PBEsol run on BeZnSe2 (space group P-4m2) finished: calculated electronic band gap = 2.4 eV
r2SCAN run on Sn2STe (space group C2/m), in the Ge2STe lattice (remark: doubtful: it relaxed to a cell whose proportions differ from the given one's by over 8%) finished: calculated electronic band gap = 0.0 eV
AM05 run on IrPtSi2 (space group Pmn2_1) (remark: doubtful: it includes the strain energy of another functional's geometry) finished: formation energy per atom = -0.8 eV/atom
WC run on KRhF6 (space group R-3), pressurized to 15 GPa finished: magnetic moment = 0.2 μ_B/atom